Computed values

formula; symmetry; method; remark; result
Cu3Au-type InLa3; -; r2SCAN+rVV10; the magnetic order is undecided; "highest magnetic moment on any atom 0.14 Bohr magnetons; μ_0M 0.06 T; magnitude of the spin polarisation P at the Fermi energy 15 %; energy gain of the FM state over the most stable alternative spin configuration 1 meV per magnetic atom"
Ca2N2Ni; No. 139; DFT-r2SCAN; -; "highest magnetic moment on any atom 1.09 Bohr magnetons; μ_0M 0.00 T; energy gain of the FM state over the most stable alternative spin configuration -61 meV per magnetic atom"